DFT results

According to HSE06+rVV10 on r2SCAN+rVV10 geometries, one Al atom on free-standing pristine monolayer 1H-WSe2, at 6% biaxial tension (remark: not checked against measurements) has an out-of-plane migration barrier through the layer, starting at the deepest site of 2.68 eV.
According to HSE06+rVV10 on r2SCAN+rVV10 geometries, W adatom on free-standing O-doped 1H-WS2 monolayer (one upper-face S replaced by O) (remark: not checked against measurements; assumes that the spin changes freely; a lower state that displaces an atom of the sheet isn't counted) has an out-of-plane migration barrier through the layer, starting at the deepest site of 3.53 eV.
According to HSE06+rVV10 on r2SCAN+rVV10 geometries, single Au adatom on a free-standing pristine InSe monolayer (remark: not checked against measurements; may not be converged) has an out-of-plane migration barrier through the layer, starting at the deepest site of 1.45 eV.
At the r2SCAN+rVV10 level, one Nb atom on free-standing graphene with a divacancy whose 4 rim atoms are replaced by O (remark: not checked against measurements; leaving the opening costs more; a lower state that displaces an atom of the sheet isn't counted) shows an out-of-plane migration barrier through the layer, starting at the deepest site of 1.28 eV.
According to HSE06+rVV10 on r2SCAN+rVV10 geometries, one indium atom on free-standing monolayer 1H-MoS2 with one molybdenum vacancy (remark: not checked against measurements; leaving the opening costs more) has an out-of-plane migration barrier through the layer, starting at the deepest site of 2.31 eV.
According to r2SCAN+rVV10, one Zn atom on free-standing monolayer GaS with one S vacancy in the upper face (remark: not checked against measurements; a lower state that displaces an atom of the sheet isn't counted) has an out-of-plane migration barrier through the layer, starting at the deepest site of 1.98 eV.
According to rev-vdW-DF2 on r2SCAN+rVV10 geometries, one Rh atom on free-standing monolayer GaSe with one Se vacancy in the upper face (remark: not checked against measurements; leaving the opening costs more) has an out-of-plane migration barrier through the layer, starting at the deepest site of 3.59 eV.
At the r2SCAN+rVV10 level, one Ti atom on free-standing monolayer 1H-MoTe2 with one Mo vacancy (remark: not checked against measurements; the top is a crossing of two electronic states; leaving the opening costs more) shows an out-of-plane migration barrier through the layer, starting at the deepest site of 5.51 eV.
At the HSE06+rVV10 on r2SCAN+rVV10 geometries level, single Y adatom on a free-standing pristine GaS monolayer (remark: not checked against measurements; assumes that the spin changes freely; a lower state that displaces an atom of the sheet isn't counted) shows an out-of-plane migration barrier through the layer, starting at the deepest site of 1.69 eV.
At the r2SCAN+rVV10 level, single Cr adatom on a free-standing pristine GaSe monolayer (remark: not checked against measurements) shows an out-of-plane migration barrier through the layer, starting at the deepest site of 1.04 eV.
According to RPBE on r2SCAN+rVV10 geometries, single Al atom on S-deficient freestanding monolayer 1T-SnS2, with a closest pair of S atoms removed from the top and bottom surfaces (remark: not checked against measurements) has an out-of-plane migration barrier through the layer, starting at the deepest site of 1.73 eV.
At the r2SCAN+rVV10 level, single Cu adatom on a free-standing pristine InSe monolayer (remark: not checked against measurements; may not be converged) shows an out-of-plane migration barrier through the layer, starting at the deepest site of 0.67 eV.
According to HSE06+rVV10 on r2SCAN+rVV10 geometries, Cr/h-BN free-standing monolayer with a pentagon-heptagon grain boundary, tilt angle 21.8°, homoelemental N-N bonds (one Cr atom) (remark: not checked against measurements) has an out-of-plane migration barrier through the layer, starting at the deepest site of 2.56 eV.
At the rev-vdW-DF2 on r2SCAN+rVV10 geometries level, isolated Sc atom on a suspended pristine 1T-PtSe2 monolayer (remark: not checked against measurements; may not be converged) shows an out-of-plane migration barrier through the layer, starting at the deepest site of 1.56 eV.
According to RPBE on r2SCAN+rVV10 geometries, one Ru atom on free-standing graphene with a divacancy whose 4 rim atoms are each terminated by one H (remark: not checked against measurements; leaving the opening costs more; a lower state that displaces an atom of the sheet isn't counted) has an out-of-plane migration barrier through the layer, starting at the deepest site of 1.16 eV.
At the HSE06+rVV10 on r2SCAN+rVV10 geometries level, one Li atom on free-standing monolayer 1H-WS2 with one W vacancy (remark: not checked against measurements; leaving the opening costs more) shows an out-of-plane migration barrier through the layer, starting at the deepest site of 0.74 eV.